First-principles data

ThMg16Al12 (space group I-43m) was studied in r²SCAN, where its magnetic moment equals 0.0 μ_B/atom.

PdCuNdO4 (space group No. 15) was studied in GGA-PBE, where its crystal density equals 7.24 g/cm3, its formation energy with respect to competing phases equals -13 meV per atom and its D(E_F) equals 0.34 per eV per atom.

Within GGA-PBE, BeMo3 (space group No. 223) is found to have an incompressibility of 228 GPa.

Within r²SCAN+D4, C2I5Cl9 (space group No. 1) is found to have a mean atomic volume of 33 Å3/atom.

Pt3La2Ge5 (space group No. 129) was studied in r²SCAN, where its magnetic moment equals 0.0 μ_B/atom.

Within r²SCAN+rVV10, NpCuFrTe3 (space group No. 11) is found to have a maximum on-site magnetic moment of 3.36 μB, a saturation magnetic polarisation J_s of 0.00 T, a magnitude of the spin polarisation of the Fermi-level density of states of 0.0 % and an energetic preference for ferromagnetism over the lowest-lying alternative ordering of -5 meV per magnetic atom.

Within r²SCAN, delta-Pd2Al3 (space group P-3m1) is found to have a magnetic moment of 0.0 μ_B/atom.

Rh4NaCsAs4 (space group No. 123) was studied in r²SCAN, where its incompressibility equals 54 GPa.

diboron trioxide (space group No. 9) was studied in HSE, where its theoretical energy band gap equals 9.8 eV. In the lab, B2O3 (amorphous) shows an optical gap of 7.2 eV (UV absorption edge).

HgBaO2 (space group No. 12) was studied in r²SCANh, where its formation enthalpy equals -1.7 eV/atom.

Within a study of an altermagnet's splitting in HSE06 (with r²SCAN+U's k-mesh correction), MoCaO3 (space group No. 14) is found to have a mean AM spin splitting at the HSE06 level of 0.063 eV.

MoTbO4Cl (space group No. 12) was studied in r²SCAN (remark: 4f moments left out), where its magnetic moment equals 0.0 μ_B/atom.